DFT results

Q: What does DFT-PBEsol give for a random distribution of Cl on the Ru sublattice of hexagonal ruthenium (Ru) [P6_3/mmc] (c = 3.1/100 per lattice site)?
A: The shortest Cl–Cl distance is 2.75 Å, the d_min(Cl–Ru) is 2.28 Å and the shortest Ru–Ru distance is 2.52 Å.